r²SCAN+U gives CrPu(BO3)2 (space group R-3, No. 148) a volume of 10.8 A^3/atom.